* EuRu2As2(101) surface in I4/mmm, tetragonal, 11.6-Å-thick slab: PBEsol work function 4.62 eV
* Heusler ErAg2In(110) surface, 9.7-Å-thick slab: PBEsol work function 3.48 eV
* Ti4C3O(11-20) surface in R-3m, rhombohedral, 4.6-Å-thick slab: PBEsol work function 3.77 eV
* TiPdP(001) surface in Pnma, orthorhombic, 3.6-Å-thick slab: PBEsol work function 3.47 eV
* Ca2Pd6As3(10-10) surface in P-62m, hexagonal, 6.3-Å-thick slab: r2SCAN+SOC work function 3.79 eV
* Ba5Ag(110) surface in P4/mmm, tetragonal, 11.7-Å-thick slab: r2SCAN work function 2.26 eV
* TaMo8(100) surface in I4/mmm, tetragonal, 9.4-Å-thick slab: PBEsol work function 4.05 eV
* Co2CuSn4(10-11) surface in R-3m, rhombohedral, 3.5-Å-thick slab: vdW-DF-C09 work function 4.21 eV
* NbSn2S4Se2 in C2/m, sheet, 3 layers: optB88-vdW work function 5.83 eV
* Sr2Pd2Ga(100) surface in Fdd2, orthorhombic, 5.1-Å-thick slab: SG4 work function 2.68 eV
* CdSnSeTe in R3m, rhombohedral, 2D form, 2-layer slab: r2SCAN+D3(BJ) (remark: doubtful) work function 4.49 eV
* W2Co in I4/mcm, (100) surface, 11.8 Å film: PBEsol work function 4.49 eV
* Y4RuPt3 in P4/mmm, (110) surface, 4.8 Å film: PBEsol work function 3.01 eV
* NiCu5(11-20) surface in P-3m1, trigonal, 3.8-Å-thick slab: PBEsol work function 4.56 eV
* Sc5NiAg4(110) surface in P4/mmm, tetragonal, 6.9-Å-thick slab: r2SCAN work function 3.47 eV
* VCoGe(010) surface in Pnma, orthorhombic, 7.3-Å-thick slab: r2SCAN+rVV10 work function 4.83 eV
* Mg5Rh6Te(010) surface in Cmmm, orthorhombic, 19.7-Å-thick slab: PBEsol work function 4.25 eV
* ZrWSi(001) surface in Pnma, orthorhombic, 8.2-Å-thick slab: MGGAC work function 4.26 eV
* HfMoSi4(110) surface in P4/mmm, tetragonal, 9.1-Å-thick slab: HSE06 work function 4.20 eV
* Ti2CoCu(110) surface in P4mm, tetragonal, 4.3-Å-thick slab: r2SCAN work function 4.19 eV
* NbVB(001) surface in I4/mmm, tetragonal, 19.5-Å-thick slab: r2SCAN+D3(BJ) work function 3.60 eV
* WIr, (110)-cut slab, thickness ≈ 8 Å, Pt substituted for the outermost Ir: TASK work function 4.25 eV
* Hf2Au3(100) surface in P4/nmm, tetragonal, 3.5-Å-thick slab: r2SCAN+SOC work function 4.15 eV
* Ta4Mo, (100)-cut slab, ≈11-Å-thick layer, film plane {210} in the underlying cubic frame, outermost Ta exchanged for Nb: WC work function 3.53 eV